DFT results

copper [Fm-3m], Ru-O pair (Ru on Cu's site and interstitial O), supercell, N_sites = 108 by r2SCAN (remark: not checked against measurements; only an order of magnitude, with no vibrational entropy) => equilibrium log₁₀[c_pair/(c_1 c_2)] in dilute solution at 100 °C (c_1 and c_2 for unpaired atoms, all concentrations per host atom) 1.6, equilibrium log₁₀[c_pair/(c_1 c_2)] in dilute solution at 400 °C (c_1 and c_2 for unpaired atoms, all concentrations per host atom) 1.6